a 2-atom Sb cluster on TiN(111), with a full layer of NH in the places of the next N, lowest form found, unreacted with the surface by RPBE (remark: the same calculation in r2SCAN+rVV10 missed its lab check; an idealized termination) → binding energy per atom against isolated adatoms (positive if bound) 1.35 eV, energy to detach one atom as an isolated adatom 2.69 eV, binding energy per atom against free atoms (positive if bound) 1.49 eV